Calculated properties

Calculations on L12 MnPd3 (Pm-3m) with HSE06 hybrid DFT yield a calculated band gap of 0.00 eV.